Computed values

Within DD-r2SCAN, N on O's site next to Ta on Hf's site in monoclinic HfO2 (P21/c) (on the O site with 4 Hf neighbours at a mean 2.20 Å, net spin 1 μB at charge -1 and 2 μB at charge -2) (remark: the pair isn't bound at some charges; such barriers missed their lab check, and real ones can be far lower) is found to have a classical capture barrier from the configuration-coordinate curves (electron capture at charge -1) of 0.01 eV and a Marcus capture barrier (electron capture at charge -1) of 0.01 eV.